Calculated properties

LDA predicts that tetragonal KNi2Se2 (space group I4/mmm) has a density of states within about 0.4 eV of the Fermi level of 1.113 states/eV per atom. r2SCAN gives cubic Ti4CuAg11 (space group Pm-3m) a density of 9.009 g/cm³, a mean distance to the nearest neighbour of 2.750 Å, a lattice constant a of 6.429 Å, a mean distance from Cu to its 8 nearest neighbours of 2.716 Å and a mean distance from Ag to its 8 nearest neighbours of 2.791 Å. rMGGAC predicts that Cu substituting for Al in normal spinel magnesium aluminate (1 of 16 replaced) has a net spin moment of the cell of 2 μB and a largest spin moment on one atom of 1.063 μB. HSE06 predicts that a (110)-oriented tetragonal CoPtNi2 surface (space group P4mm) (3.7 Å thick film) (remark: doubtful: it includes the strain energy of another functional's geometry) has a surface energy of 1.75 J/m2. r2SCAN predicts that a (10-10)-oriented hexagonal CrNi5 surface (space group P-62m) (3.7 Å thick film) (remark: doubtful) has a work function of 4.28 eV. r2SCAN+D3(BJ) gives a freestanding sheet of trigonal CdAt2 (space group P-3m1) (3 ML) an electron affinity of 3.95 eV. GAM gives Pb substituting for Na in RbNa2AuO2 (space group Pnnm) (1 in 16) a net spin moment of the cell of 0.999 μB and a largest spin moment on one atom of 0.202 μB. PBEsol predicts that cubic Mn3Cr8Si5 (space group Pm-3m) (remark: doubtful) has a net magnetic moment of 0.25 μB/atom. PBEsol predicts that a neutral vacancy on the Al sublattice in orthorhombic GdAlO3 (gadolinium aluminate) (space group Imma) (40-atom cell, μ_i = μ_i(pure element)) has a formation energy of 12.34 eV. MGGAC predicts that hexagonal Ta3TeI7 (space group P6_3mc) has a mean electron effective mass of 1.05 m_e. r2SCAN gives a (100)-oriented film of V5GaAl2 (film thickness ca. 9 Å, Miller indices {110} in the underlying tetragonal lattice, Mg substitution at the outermost Al positions) a density of states within about 0.2 eV of the Fermi level of 0.835 states/eV per atom. vdW-DF-C09 gives tetragonal LaTi2O6 (space group I-42m) a density of states within about 0.4 eV of the Fermi level of 0.498 states/eV per atom. HSE06 predicts that a (100)-oriented tetragonal Ti2W2CN surface (space group I-4m2) (6.3 Å thick film) (remark: doubtful: it includes the strain energy of another functional's geometry) has a surface energy of 2.28 J/m2. PBEsol predicts that Tl substituting for Hg in tetragonal ordered Hg0.5Zn0.5SnSb2 (space group I-4) (12.5% Tl substitution) has a calculated gap between filled and empty levels of 0.000 eV. r2SCAN+rVV10 predicts that Co substituting for Ge in stannite Cu2HgGeS4 (space group I-42m) (1 of 5 replaced) (remark: doubtful: it includes the strain energy of another functional's geometry) has a substitution energy of 0.52 eV. HSE06 predicts that a (110)-oriented tetragonal FeCoPt surface (space group I4mm) (9.5 Å thick film) (remark: doubtful: it includes the strain energy of another functional's geometry) has a surface energy of 2.10 J/m2.